First-principles data

Crystal, Symmetry, expt., Method, B0 [GPa]
fcc nickel, -, bulk modulus = 186 GPa (isothermal), DFT-PBEsol, 228
Re₃TaS₄Te₄, R3m, -, PET-MAD-S 1.6 (machine-learned potential), 66
cubic perovskite lead metastannate, Pm3̄m, -, rVV10, 150
In4GaPSb4, Cm, -, PET-MAD-S 1.6+D3(BJ) (machine-learned potential), 49
SnOS, P213, -, DFT-PBEsol, 108
Fe3Co5, Pmm2, -, PET-OMat-S (machine-learned potential), 278
MoAs, I41md, -, DFT-PBEsol, 205
C15 Co₂Sc, -, -, PET-OMat-S (machine-learned potential), 118
cubic perovskite strontium tin oxide, -, -, DFT (LDA), 174
Sn₆CoAu₅, P3̄m1, -, SevenNet-0 (machine-learned potential), 77
In₆PAs₃Sb₂, P3m1, -, PET-MAD-S 1.6 (machine-learned potential), 52
CuPtOSe, R3m, -, PET-OMat-S (machine-learned potential), 118
GaScYN₃, P3m1, -, PET-MAD-S 1.6 (machine-learned potential), 187
ordered InSe₀.₅S₀.₅, R3m, -, PET-OMat-S+D3(BJ) (machine-learned potential), 31
ordered Mg₀.₇₅Zn₀.₂₅O, Cmmm, -, r2SCAN+rVV10, 176
titanium monoarsenide, Fm3̄m, -, DFT-r2SCAN, 125
Mo3Ag, Pm-3m, -, PET-OMat-S (machine-learned potential), 204
ordered Hg₀.₅Zn₀.₅S, Cm, -, Stillinger-Weber (force field), 78
Al₂Ta₃Ti₃C₄, P3m1, -, MACE-MPA-0 (machine-learned potential), 208
Ni₂Fe, Cmcm, -, SevenNet-0 (machine-learned potential), 151
ordered Nb₀.₅Ta₀.₅Si, P4/mmm, -, PET-MAD-S 1.6 (machine-learned potential), 152
ordered W₀.₅Mo₀.₅PAs, Cm, -, PET-OMAD-S (machine-learned potential), 169
antiperovskite SnSr₃O, -, -, DFT-PBE, 44
CdGa2SnSb4, Cm, -, PET-OMAD-S (machine-learned potential), 42